1. Cu3SnP7 (space group P2_1/m, no. 11): r2SCAN meta-GGA crystal density 4.50 g cm⁻³, formation energy with respect to competing phases 18 meV/atom, atomisation energy per atom 3.67 eV atom⁻¹
2. MnBe2Si (space group I-4m2): r2SCAN meta-GGA crystal density 4.31 g cm⁻³, formation energy with respect to competing phases -44 meV/atom, atomisation energy per atom 4.12 eV atom⁻¹, N(EF) 0.16 per eV per atom
3. BaAg2SiS4 (space group I-42m, no. 121): r2SCAN meta-GGA crystal density 4.58 g cm⁻³, formation energy with respect to competing phases -26 meV/atom, atomisation energy per atom 4.10 eV atom⁻¹
4. Fe2Al (space group P-3m1, no. 164): r2SCAN meta-GGA crystal density 6.26 g cm⁻³, atomisation energy per atom 4.44 eV atom⁻¹, N(EF) 0.938 per eV per atom
5. SrRuB (space group P4/nmm): r2SCAN meta-GGA crystal density 4.63 g cm⁻³, atomisation energy per atom 5.09 eV atom⁻¹
6. Ti2SiN (space group P6_3/mmc, no. 194): DFT (PBEsol) crystal density 4.76 g cm⁻³, formation energy with respect to competing phases 16 meV/atom, N(EF) 0.34 per eV per atom
7. SrCdSi2P4 (space group I-4): r2SCAN meta-GGA crystal density 3.58 g cm⁻³, formation energy with respect to competing phases 96 meV/atom, atomisation energy per atom 3.69 eV atom⁻¹
8. Ti3SnN2 (space group P6_3/mmc, no. 194): r2SCAN meta-GGA crystal density 6.37 g cm⁻³, formation energy with respect to competing phases 33 meV/atom, atomisation energy per atom 5.88 eV atom⁻¹, N(EF) 0.60 per eV per atom